crystal; symmetry; system; functional; maximum isomer shift difference Δδ between ¹¹⁹Sn sites [mm/s]; peak separation of the ¹¹⁹Sn quadrupole doublet [mm/s]
tetragonal Ba5 Na1 Rb1 Sc4 Sn4; I4mm; element: Sn; r2SCAN+rVV10; 0.02; 0.75